DFT results

compound & case & functional & remark & ⁶⁷Zn NQCC (C_Q) [MHz] \\
\hline
amorphous InGaZnO4 & Zn atom (bonded to 4 O; 2.91 Å from the defect) at interstitial H (charge +1; as a hydroxyl; nearest metals Zn at 2.5 Å, Ga at 2.5 Å, In at 2.6 Å, Zn at 2.6 Å and In at 2.9 Å) & HSE06 on r2SCAN geometries & such values missed their lab check; a learned potential made the glass; includes a lasting rearrangement of the glass & 21.6 \\